DFT results

At the GGA-PBEsol level, Cd₄Hg₂SeTe₅ (P3m1) (-1.2% biaxial strain in the (0001) plane) shows a volume of 32.9 Å³ per atom.